Computed values

We ran r²SCAN on Sc₆CP₃ [P2₁/c, no. 14] and found that its plasma frequency is 1.90 eV, its rms Fermi velocity is 2.02 ×10⁵ m/s, its resistivity times mean free path is 29.3 ×10⁻¹⁶ Ω m², its lowest plasma frequency is 1.64 eV, its highest plasma frequency is 2.11 eV and its resistivity times mean free path along best axis is 24.1 ×10⁻¹⁶ Ω m².

We ran r²SCAN on BaPt4Ge4 [I4/m] and found that its plasma frequency is 2.60 eV, its rms Fermi velocity is 4.21 ×10⁵ m/s, its resistivity times mean free path is 33.4 ×10⁻¹⁶ Ω m², its lowest plasma frequency is 2.49 eV, its highest plasma frequency is 2.81 eV and its resistivity times mean free path along best axis is 28.2 ×10⁻¹⁶ Ω m².

When Ag₃Zn₈Ga₂ [R-3m, no. 166] is calculated with r²SCAN, the plasma frequency is 5.98 eV, the rms Fermi velocity is 9.03 ×10⁵ m/s, the resistivity times mean free path is 13.5 ×10⁻¹⁶ Ω m², the lowest plasma frequency is 5.53 eV, the highest plasma frequency is 6.19 eV and the resistivity times mean free path along best axis is 12.9 ×10⁻¹⁶ Ω m².

When ScPd9In2 [P4/mmm] is calculated with r²SCAN, the plasma frequency is 4.23 eV, the rms Fermi velocity is 3.97 ×10⁵ m/s, the resistivity times mean free path is 12.8 ×10⁻¹⁶ Ω m², the lowest plasma frequency is 3.37 eV, the highest plasma frequency is 4.60 eV and the resistivity times mean free path along best axis is 11.4 ×10⁻¹⁶ Ω m².

We ran r²SCAN on VCrRh [P4/nmm, no. 129] and found that its plasma frequency is 3.59 eV, its rms Fermi velocity is 3.25 ×10⁵ m/s, its resistivity times mean free path is 14.4 ×10⁻¹⁶ Ω m², its lowest plasma frequency is 1.37 eV, its highest plasma frequency is 4.28 eV and its resistivity times mean free path along best axis is 10.0 ×10⁻¹⁶ Ω m².

When NiIr₃ [P-6m2, no. 187] is calculated with r²SCAN, the plasma frequency is 6.14 eV, the rms Fermi velocity is 4.08 ×10⁵ m/s, the resistivity times mean free path is 6.80 ×10⁻¹⁶ Ω m², the lowest plasma frequency is 4.13 eV, the highest plasma frequency is 6.93 eV and the resistivity times mean free path along best axis is 5.48 ×10⁻¹⁶ Ω m².

We ran r²SCAN on Ca₂Ni₂In [Immm, no. 71] and found that its plasma frequency is 4.31 eV, its rms Fermi velocity is 4.67 ×10⁵ m/s, its resistivity times mean free path is 13.4 ×10⁻¹⁶ Ω m², its lowest plasma frequency is 3.50 eV, its highest plasma frequency is 5.54 eV and its resistivity times mean free path along best axis is 8.77 ×10⁻¹⁶ Ω m².

We ran r²SCAN on Ba₂In₂Ge [C2/m, no. 12] and found that its plasma frequency is 2.33 eV, its rms Fermi velocity is 4.20 ×10⁵ m/s, its resistivity times mean free path is 40.3 ×10⁻¹⁶ Ω m², its lowest plasma frequency is 1.42 eV, its highest plasma frequency is 3.34 eV and its resistivity times mean free path along best axis is 20.9 ×10⁻¹⁶ Ω m².

We ran r²SCAN on Ti₃RhC [Cmcm, no. 63] and found that its plasma frequency is 2.81 eV, its rms Fermi velocity is 1.93 ×10⁵ m/s, its resistivity times mean free path is 13.4 ×10⁻¹⁶ Ω m², its lowest plasma frequency is 2.43 eV, its highest plasma frequency is 3.02 eV and its resistivity times mean free path along best axis is 11.7 ×10⁻¹⁶ Ω m².

When Fe₂PdPt₉ [P4/mmm, no. 123] is calculated with r²SCAN, the plasma frequency is 4.79 eV, the rms Fermi velocity is 4.28 ×10⁵ m/s, the resistivity times mean free path is 10.3 ×10⁻¹⁶ Ω m², the lowest plasma frequency is 3.98 eV, the highest plasma frequency is 5.14 eV and the resistivity times mean free path along best axis is 9.02 ×10⁻¹⁶ Ω m².

We ran r2SCAN+rVV10 on Sr₂Ag₄BiSb₃ [P-4m2, no. 115] and found that its plasma frequency is 4.34 eV, its rms Fermi velocity is 9.07 ×10⁵ m/s, its resistivity times mean free path is 24.6 ×10⁻¹⁶ Ω m², its lowest plasma frequency is 1.31 eV, its highest plasma frequency is 5.24 eV and its resistivity times mean free path along best axis is 17.2 ×10⁻¹⁶ Ω m².

We ran r²SCAN on Ta₂V₃Pt [P6₃/mmc, no. 194] and found that its plasma frequency is 3.21 eV, its rms Fermi velocity is 2.75 ×10⁵ m/s, its resistivity times mean free path is 13.9 ×10⁻¹⁶ Ω m², its lowest plasma frequency is 2.80 eV, its highest plasma frequency is 3.90 eV and its resistivity times mean free path along best axis is 9.77 ×10⁻¹⁶ Ω m².

When Y2Au [Cmc21] is calculated with r²SCAN, the plasma frequency is 2.53 eV, the rms Fermi velocity is 2.81 ×10⁵ m/s, the resistivity times mean free path is 24.6 ×10⁻¹⁶ Ω m², the lowest plasma frequency is 1.80 eV, the highest plasma frequency is 3.30 eV and the resistivity times mean free path along best axis is 16.4 ×10⁻¹⁶ Ω m².

We ran r²SCAN on PuIr₃B₂ [P6/mmm, no. 191] and found that its plasma frequency is 3.43 eV, its rms Fermi velocity is 4.41 ×10⁵ m/s, its resistivity times mean free path is 20.0 ×10⁻¹⁶ Ω m², its lowest plasma frequency is 3.36 eV, its highest plasma frequency is 3.46 eV and its resistivity times mean free path along best axis is 16.9 ×10⁻¹⁶ Ω m².

When Ti₆Mn₅Fe [Immm, no. 71] is calculated with r²SCAN, the plasma frequency is 4.45 eV, the rms Fermi velocity is 3.51 ×10⁵ m/s, the resistivity times mean free path is 9.56 ×10⁻¹⁶ Ω m², the lowest plasma frequency is 4.27 eV, the highest plasma frequency is 4.63 eV and the resistivity times mean free path along best axis is 8.36 ×10⁻¹⁶ Ω m².

We ran r²SCAN on AgPdIrO4 [Imma] and found that its plasma frequency is 1.24 eV, its rms Fermi velocity is 1.49 ×10⁵ m/s, its resistivity times mean free path is 53.2 ×10⁻¹⁶ Ω m², its lowest plasma frequency is 0.65 eV, its highest plasma frequency is 1.49 eV and its resistivity times mean free path along best axis is 37.3 ×10⁻¹⁶ Ω m².